compound & space group & system & method & work function [eV] \\
\hline
Sc4O & Cmce, #64 & (110) slab & r2SCAN+rVV10 & 3.44 \\